transition-state theory on r²SCAN+rVV10 run on amorphous HfO2 film surface with an areal OH density of 6.7/nm², reaction [C5H9O2]* + HfCp(NMe2)3 → NMe2* + [C5H9O2]Hf(C5H5)(NMe2)2* (HfCp(NMe2)3 = (cyclopentadienyl)tris(dimethylamido)hafnium) at a full inhibitor layer of pivalic acid (bound by tBuCOOH + OH* → C5H9O2* + H2O; 3.3 per nm²), in-plane cell area 1.19 nm², pressure of the gas 10 Pa (remark: not checked against measurements; from a constrained structure, not a true saddle; one patch of a glass that a learned potential made; with estimated vibrations) finished: log10 of the prefactor of the reaction from the adsorbed state in s⁻¹ (250 °C) = 8.1, log10 of the rate constant of the reaction from the adsorbed state in s⁻¹ (250 °C) = -18.5
transition-state theory on r²SCAN+rVV10 run on amorphous WO3 with 4.1 OH per nm² (a model of tungsten's native oxide), reaction [C2H3O2]* + Ru(tmm)(CO)3 → [C2H3O2]Ru(tmm)(CO)2* + CO (Ru(tmm)(CO)3 = tricarbonyl(trimethylenemethane)ruthenium) at a full inhibitor layer of acetic acid (bound by AcOH + OH* → C2H3O2* + H2O; 3.4 per nm²), 1.46 nm² cell, gas at 10 Pa (remark: not checked against measurements; an unconfirmed saddle; one patch of a glass that a learned potential made; with estimated vibrations) finished: log10 of the prefactor of the reaction from the adsorbed state in s⁻¹ (250 °C) = 13.0, log10 of the rate constant of the reaction from the adsorbed state in s⁻¹ (250 °C) = -5.3
transition-state theory on r²SCAN+rVV10 run on (2×1)-reconstructed Si0.5Ge0.5(100) with each dimer atom capped by one H, reaction Ge-H* + BuSH → Ge-SBu* + H2 (BuSH = butanethiol), in-plane cell area 1.22 nm², pressure of the gas 10 Pa (remark: this method missed its lab check on sticking probabilities; one random arrangement of the alloy; with estimated vibrations) finished: log10 of the prefactor of the reaction from the adsorbed state in s⁻¹ (250 °C) = 11.5, log10 of the rate constant of the reaction from the adsorbed state in s⁻¹ (250 °C) = -4.9
transition-state theory on r²SCAN+rVV10 run on amorphous SiO2 film surface with an areal OH density of 4.1/nm², reaction O-H* + HfCp2Me2 → O-Hf(C5H5)2Me* + CH4 (HfCp2Me2 = bis(cyclopentadienyl)dimethylhafnium) at a full inhibitor layer of acetic acid (bound by AcOH + OH* → C2H3O2* + H2O; 3.4 per nm²), in-plane cell area 1.45 nm², pressure of the gas 10 Pa (remark: not checked against measurements; one patch of a glass that a learned potential made; the slab has a lower form; with estimated vibrations) finished: log10 of the prefactor of the reaction from the adsorbed state in s⁻¹ (250 °C) = 12.1, log10 of the rate constant of the reaction from the adsorbed state in s⁻¹ (250 °C) = -3.0
transition-state theory on r²SCAN+rVV10 run on Ru(0001) (clean surface), reaction [C2H5S]* + Ru(EtCp)2 → EtCp* + [C2H5S]Ru(EtCp) (Ru(EtCp)2 = bis(ethylcyclopentadienyl)ruthenium) at a full inhibitor layer of ethanethiol (bound by EtSH → C2H5S* + ½ H2; 6.3 per nm²), in-plane cell area 1.57 nm², pressure of the gas 10 Pa (remark: not checked against measurements; a structure isn't fully relaxed; an inhibitor lifts off the surface, over an unknown barrier; from a constrained structure, not a true saddle; with estimated vibrations) finished: log10 of the prefactor of the reaction from the adsorbed state in s⁻¹ (250 °C) = 12.8, log10 of the rate constant of the reaction from the adsorbed state in s⁻¹ (250 °C) = -42.9
transition-state theory on r²SCAN+rVV10 run on W(110) (clean surface), reaction toluidine → C7H8N* + H* (by N-H scission; toluidine = p-toluidine), in-plane cell area 1.13 nm², pressure of the gas 10 Pa (remark: this method missed its lab check on sticking probabilities; with estimated vibrations) finished: log10 of the prefactor of the reaction from the adsorbed state in s⁻¹ (250 °C) = 12.7, log10 of the rate constant of the reaction from the adsorbed state in s⁻¹ (250 °C) = 5.3
transition-state theory on r²SCAN+rVV10 run on Cu(111) (clean surface), reaction Ru(EtCp)2 → Ru(EtCp)* + EtCp* (Ru(EtCp)2 = bis(ethylcyclopentadienyl)ruthenium) at a full inhibitor layer of aniline (bound by aniline → C6H6N* + ½ H2; 5.4 per nm²), in-plane cell area 1.48 nm², pressure of the gas 10 Pa (remark: not checked against measurements; a surface atom is drawn up, over an unknown barrier; from a constrained structure, not a true saddle; with estimated vibrations) finished: log10 of the prefactor of the reaction from the adsorbed state in s⁻¹ (250 °C) = 13.9, log10 of the rate constant of the reaction from the adsorbed state in s⁻¹ (250 °C) = -21.7
transition-state theory on r²SCAN+rVV10 run on amorphous Si3N4 film surface with NH2 and NH site densities of 4.3 and 4.3 nm⁻², respectively, reaction N-H* + Hf(NMe2)4 → N-Hf(NMe2)3* + HNMe2 (Hf(NMe2)4 = tetrakis(dimethylamido)hafnium) at a full inhibitor layer of pivalic acid (bound by tBuCOOH + NH2* → C5H9O2* + NH3; 3.4 per nm²), in-plane cell area 1.16 nm², pressure of the gas 10 Pa (remark: not checked against measurements; from a constrained structure, not a true saddle; its edge-sharing tetrahedra may be unusually reactive; one patch of a glass that a learned potential made; the slab has a lower form; with estimated vibrations) finished: log10 of the prefactor of the reaction from the adsorbed state in s⁻¹ (250 °C) = 8.6, log10 of the rate constant of the reaction from the adsorbed state in s⁻¹ (250 °C) = -79.1
transition-state theory on r²SCAN+rVV10 run on Si(100)-2×1:H, with a single H on every dimer atom, reaction Si-H* + GeCl4 → Si-GeCl3* + HCl, in-plane cell area 1.18 nm², pressure of the gas 10 Pa (remark: this method missed its lab check on sticking probabilities; other bonds change too; with estimated vibrations) finished: log10 of the prefactor of the reaction from the adsorbed state in s⁻¹ (250 °C) = 13.3, log10 of the rate constant of the reaction from the adsorbed state in s⁻¹ (250 °C) = -2.0
transition-state theory on r²SCAN+rVV10 run on bare Mo(110), reaction MoO2Cl2 → MoO2Cl* + Cl* at a full inhibitor layer of butanal (bound by butanal → C4H7O* + ½ H2; 5.9 per nm²), 1.54 nm² cell, gas at 10 Pa (remark: not checked against measurements; from a constrained structure, not a true saddle; the adsorbed precursor is ionized, so this holds only at about one per cell; the inhibitors move aside, over an unknown barrier; with estimated vibrations) finished: log10 of the prefactor of the reaction from the adsorbed state in s⁻¹ (400 °C) = 11.5, log10 of the rate constant of the reaction from the adsorbed state in s⁻¹ (400 °C) = -1.2
transition-state theory on r²SCAN+rVV10 run on amorphous TiO2 film surface with an areal OH density of 4.1/nm², reaction EtOH → OEt* + H* (by O-H scission; EtOH = ethanol), in-plane cell area 1.46 nm², pressure of the gas 10 Pa (remark: this method missed its lab check on sticking probabilities; one patch of a glass that a learned potential made; the saddle may be that of another motion; with estimated vibrations) finished: log10 of the prefactor of the reaction from the adsorbed state in s⁻¹ (250 °C) = 14.0, log10 of the rate constant of the reaction from the adsorbed state in s⁻¹ (250 °C) = 7.6
transition-state theory on r²SCAN+rVV10 run on amorphous Si2N2O with 1.7 NH2, 3.4 OH and 3.4 NH per nm², reaction aniline → NHPh* + H* (by N-H scission, opening one of the surface's Si-N bonds), 1.18 nm² cell, gas at 10 Pa (remark: this method missed its lab check on sticking probabilities; its edge-sharing tetrahedra may be unusually reactive; one patch of a glass that a learned potential made; the slab has a lower form; with estimated vibrations) finished: log10 of the prefactor of the reaction from the adsorbed state in s⁻¹ (250 °C) = 11.8, log10 of the rate constant of the reaction from the adsorbed state in s⁻¹ (250 °C) = -3.6